Simulation summary

Calculations on the etch step *ReO + *O → ReO2(g) (the Re is an adatom, and takes O from the terrace) on Re(0001) with 3.8 O/nm² on the terrace (in-plane supercell area: 1.05 nm2) with r2SCAN+rVV10 (remark: not checked against measurements; the open-shell product is less sure) yield an overall barrier including desorption (largest rise from any state to a later one) of 5.82 eV.